Co8TiMn3Ga4 (#221)
functional: SevenNet-0 (machine-learned potential)
Hill shear modulus: 49.89 GPa
polycrystalline Young's modulus (Hill): 135.8 GPa
C11: 191.2 GPa
C12: 149.2 GPa
C44: 87.82 GPa
VRH Poisson's ratio: 0.361

TlHgF3 (#221)
functional: SevenNet-l3i5 (machine-learned potential)
Hill shear modulus: 9.76 GPa
polycrystalline Young's modulus (Hill): 27.80 GPa
C11: 92.88 GPa
C12: 44.99 GPa
C44: 4.81 GPa
VRH Poisson's ratio: 0.424

Zr4Ga2S (#12)
functional: PET-OMat-S (machine-learned potential)
Hill shear modulus: 67.80 GPa
polycrystalline Young's modulus (Hill): 169.9 GPa
VRH Poisson's ratio: 0.253
speed of sound (longitudinal, polycrystalline): 5.624 km/s
transverse sound velocity vt of the polycrystalline aggregate: 3.235 km/s
θD from elastic constants: 396.4 K

La6As3PSe2 (#12)
functional: MACE-MPA-0 (machine-learned potential)
Hill shear modulus: 39.55 GPa
polycrystalline Young's modulus (Hill): 99.18 GPa
VRH Poisson's ratio: 0.254
speed of sound (longitudinal, polycrystalline): 4.481 km/s
transverse sound velocity vt of the polycrystalline aggregate: 2.574 km/s
θD from elastic constants: 277.3 K

FeAu2Ga (#225)
functional: PET-OMat-S (machine-learned potential)
remark: not the ground state
Hill shear modulus: 14.65 GPa
polycrystalline Young's modulus (Hill): 42.18 GPa
C11: 152.8 GPa
C12: 82.14 GPa
C13: 114.2 GPa
C33: 120.3 GPa

AlZrSc5Sn (#38)
functional: MACE-MPA-0 (machine-learned potential)
Hill shear modulus: 45.32 GPa
polycrystalline Young's modulus (Hill): 111.2 GPa
VRH Poisson's ratio: 0.227
speed of sound (longitudinal, polycrystalline): 5.434 km/s
transverse sound velocity vt of the polycrystalline aggregate: 3.230 km/s
θD from elastic constants: 379.7 K

VNi (#123)
functional: PET-OMat-S (machine-learned potential)
Hill shear modulus: 86.92 GPa
polycrystalline Young's modulus (Hill): 226.8 GPa
C11: 357.9 GPa
C12: 95.63 GPa
C13: 123.4 GPa
C33: 339.6 GPa

Cd5HgSe4Te2 (#156)
functional: DFT-PBEsol
Hill shear modulus: 13.74 GPa
polycrystalline Young's modulus (Hill): 37.59 GPa
C11: 66.81 GPa
C12: 41.06 GPa
C13: 33.72 GPa
C33: 76.67 GPa

Nb3MoC4 (#139), keeping the Zr3MoC4 lattice
functional: PET-MAD-S 1.6 (machine-learned potential)
Hill shear modulus: 125.5 GPa
polycrystalline Young's modulus (Hill): 315.4 GPa
C11: 421.6 GPa
C12: 112.0 GPa
C13: 111.1 GPa
C33: 429.7 GPa

CuScSeTe (#160)
functional: DFT-PBEsol
Hill shear modulus: 5.36 GPa
polycrystalline Young's modulus (Hill): 15.59 GPa
C11: 83.67 GPa
C12: 57.39 GPa
C13: 46.45 GPa
C33: 59.37 GPa

Fe3GaCd2 (#123)
functional: MACE-MPA-0 (machine-learned potential)
Hill shear modulus: 48.12 GPa
polycrystalline Young's modulus (Hill): 127.0 GPa
C11: 191.9 GPa
C12: 63.45 GPa
C13: 96.76 GPa
C33: 155.5 GPa

MoCoIrGe (#216)
functional: PET-OMat-S (machine-learned potential)
Hill shear modulus: 56.55 GPa
polycrystalline Young's modulus (Hill): 157.2 GPa
C11: 273.6 GPa
C12: 221.2 GPa
C44: 93.98 GPa
VRH Poisson's ratio: 0.390

InAl2 (#139)
functional: MACE-MPA-0 (machine-learned potential)
Hill shear modulus: 9.44 GPa
polycrystalline Young's modulus (Hill): 26.59 GPa
C11: 59.43 GPa
C12: 43.50 GPa
C13: 40.96 GPa
C33: 64.60 GPa

Ru2Ir3Co (#38)
functional: SevenNet-0 (machine-learned potential)
Hill shear modulus: 59.47 GPa
polycrystalline Young's modulus (Hill): 167.4 GPa
VRH Poisson's ratio: 0.408
speed of sound (longitudinal, polycrystalline): 4.778 km/s
transverse sound velocity vt of the polycrystalline aggregate: 1.886 km/s
θD from elastic constants: 264.8 K

Ca2Sn4Se3S3 (#10)
functional: SevenNet-l3i5 (machine-learned potential)
Hill shear modulus: 21.55 GPa
polycrystalline Young's modulus (Hill): 56.39 GPa
VRH Poisson's ratio: 0.308
speed of sound (longitudinal, polycrystalline): 4.082 km/s
transverse sound velocity vt of the polycrystalline aggregate: 2.149 km/s
θD from elastic constants: 240.4 K

Ni2AuSn2 (#156)
functional: PET-OMat-S (machine-learned potential)
Hill shear modulus: 32.98 GPa
polycrystalline Young's modulus (Hill): 90.34 GPa
C11: 160.3 GPa
C12: 106.8 GPa
C13: 76.31 GPa
C33: 199.4 GPa